Simulation summary

| Crystal | Symmetry | Case | Functional | Bulk resistivity × MFP, basal plane [10⁻¹⁶ Ω m²] | ρ_0 × λ (∥ c) [10⁻¹⁶ Ω m²] |
|---|---|---|---|---|---|
| ZrAg2 | I4/mmm | - | DFT (r2SCAN) | 22.95 | 76.05 |
| W₂V | P-3m1, trigonal | - | DFT (r2SCAN) | 9.497 | 8.404 |
| V₃Ge | P4/mmm, tetragonal | - | DFT-PBEsol | 10.79 | 7.834 |
| GaZnSc₂ | P4/mmm, tetragonal | - | DFT (r2SCAN) | 14.14 | 14.61 |
| Si2CGe | P-4m2 | at 10 GPa | DFT-PBEsol | 14.79 | 42.73 |
| NiSiP2 | P-4m2 | - | DFT (r2SCAN) | 13.39 | 19.63 |
| AlWTi₂ | P4/mmm, tetragonal | - | DFT (r2SCAN) | 11.63 | 17.89 |
| Zn₂PdNb | P4/mmm, tetragonal | - | DFT (r2SCAN) | 10.54 | 14.93 |